First-principles data

## PSeY (Pnma, No. 62)
r2SCAN results
Y 4d orbital occupancy per atom: 1.9
P 3p orbital occupancy per atom: 3.5
Se 4p orbital occupancy per atom: 4.6
DOS-weighted average of E − E_VBM over occupied Se 4p states: -2.49 eV

## K6IBr5 (C2/m)
r2SCAN+rVV10 results
K 3p orbital occupancy per atom: 6.0
DOS-weighted average of E − E_VBM over occupied K 3p states: -11.76 eV
I 5p orbital occupancy per atom: 5.7
DOS-weighted average of E − E_VBM over occupied I 5p states: -0.23 eV
Br 4p orbital occupancy per atom: 5.8
DOS-weighted average of E − E_VBM over occupied Br 4p states: -0.78 eV